Simulation summary

[rev-vdW-DF2] adsorbed SiH on Si/Ti-terminated Ti5Si3(0001) (remark: the program warned about an electronic state): nearest-neighbour Si_ads–Ti_surf distance = 2.42 Å, shortest Si(adsorbate)–Si(surface) bond length = 2.70 Å, nearest-neighbour H_ads–Ti_surf distance = 2.01 Å, d(Si–H) in the adsorbate = 1.56 Å